Crystal; Symmetry; Theory; Remark; Energy of mixing from PtSbSe and PtBiSe in the Pmn21 structure [meV/atom]
Pt4BiSb3Se4; Cm; PBEsol; -; -2.193
Bi3Pt4SbSe4; Cm; LDA; doubtful: it includes the strain energy of another functional's geometry; -2.272